Computed values

NaBrF₄ in I4/mcm | r2SCAN meta-GGA (remark: without LO-TO splitting) | ω_max(Γ): 515 cm⁻¹
RbSbS2 in C2/c | r2SCAN meta-GGA | crystallographic density Dx: 3.41 g/cm3 | E_hull (compound itself excluded from the hull): -29 meV/atom | atomization energy per atom: 3.16 eV atom⁻¹
BaBeGeO4 in I-4 | r2SCAN meta-GGA | E_f: -2.63 eV atom⁻¹
TaMoN in P4/nmm | DFT (PBEsol) | phonon-limited resistivity along the most conductive direction at room temperature: 8.09 μΩ·cm | resistivity anisotropy ρ_max/ρ_min: 5.88 | phonon-limited electrical resistivity at 77 K from the Ziman formula: 1.56 μΩ·cm | phonon-limited temperature coefficient of resistivity α (300 K): 0.39 % per K | Drude relaxation time at room temperature: 13.6 fs | plasma frequency (PBEsol): 5.68 eV